Calculated properties

When an O vacancy (charge 0; 5.9 Å into the orthorhombic Hf0.5Zr0.5O2 from the interface; nearest its centre are Zr at 2.0 Å, Zr at 2.1 Å and Hf at 2.1 Å) in a stack of orthorhombic Hf0.5Zr0.5O2(100) on amorphous SiO2 is calculated with PBEsol on HSE06 geometries (remark: atoms' shifts narrowly missed their lab check; one small model of the interface; the alloy is an ordered stand-in), the initial-state Zr 3d binding energy shift due to the defect, for a single atom 2.0 Å from the defect centre is 0.07 eV, the initial-state Zr 3d binding energy shift due to the defect, for a single atom 2.1 Å from the defect centre is -0.25 eV, the initial-state Hf 4f binding energy shift due to the defect, for a single atom 2.1 Å from the defect centre is -0.10 eV, the initial-state O 1s binding energy shift due to the defect, for a single atom 2.4 Å from the defect centre is 0.14 eV, the initial-state O 1s binding energy shift due to the defect, for a single atom 2.6 Å from the defect centre is 0.15 eV and the initial-state O 1s binding energy shift due to the defect, for a single atom 2.7 Å from the defect centre is 0.16 eV.